Calculated properties

* Co (Fm-3m), non-close-packed step running along [11-2] on the (111) surface, unreconstructed, one layer high, from the vicinal (354) surface with terraces 9.8 Å wide: RPBE on rescaled PBEsol geometries (remark: such dipoles came out smaller than the few measured ones) step dipole per period along the edge (positive values lower the work function) 0.422 D
* Ti (P63/mmc), non-close-packed step running along [1-100] on the (0001) surface, unreconstructed, one layer high, from the vicinal (11-27) surface with terraces 5.1 Å wide, mean of two alternating steps: RPBE on rescaled PBEsol geometries (remark: such dipoles came out smaller than the few measured ones) step dipole per period along the edge (positive values lower the work function) 0.677 D
* CoSi2, open step along [11-2] on the (111) surface, fluorite structure, unreconstructed, terrace ending in a whole Si-Co-Si layer, one layer high, from the vicinal (597) surface with terraces 13.2 Å wide, lowest-energy edge termination in PBEsol at midway chemical potentials, whose least coordinated atom is Si with 5 neighbours, with 1 more Si atom per period than the crystal and its terraces would have: RPBE on rescaled PBEsol geometries (remark: rough, as it depends on the slab's thickness; such dipoles came out smaller than the few measured ones) step dipole per period along the edge (positive values lower the work function) 0.249 D